DFT results

- YSc<sub>2</sub>In<sub>2</sub>N<sub>5</sub> (space group R-3m): PW91 (remark: doubtful: it includes the strain energy of another functional's geometry) formation energy -1.22 eV/atom
- SnSi4C5 (space group I-4m2): RPBE (remark: doubtful: it includes the strain energy of another functional's geometry) formation energy 0.03 eV/atom
- IrCu<sub>2</sub>Al<sub>3</sub> (space group Fmm2): GGA-PBEsol formation energy -0.25 eV/atom
- phenacite-type germanium(IV) nitride: RPBE (remark: doubtful: it includes the strain energy of another functional's geometry) formation energy 0.16 eV/atom; vs measured: Ge3N4 (phase not stated): formation enthalpy = -15.1 kcal/mol (298 K)
- RhCo (space group Pm-3m): PET-OMat-S (machine-learned potential) formation energy 0.17 eV/atom
- AuBiS<sub>2</sub> (space group P3m1): rev-vdW-DF2 formation energy -0.03 eV/atom
- W<sub>4</sub>Se<sub>5</sub>Te<sub>3</sub> (space group Cm): r²SCAN+rVV10 (remark: doubtful: it includes the strain energy of another functional's geometry) formation energy -0.38 eV/atom
- In<sub>3</sub>PAs<sub>2</sub> (space group C2), C2 atomic arrangement with 50% mixed pairs: r²SCAN+D3(BJ) (remark: doubtful: it includes the strain energy of another functional's geometry) formation energy -0.37 eV/atom